## ScGaAl2N4 (space group Pm), +3.6% shear strain between [001] and [010]
PW91 results
remark: doubtful
direction-averaged hole mass m_h (harmonic mean): 1.984 m_0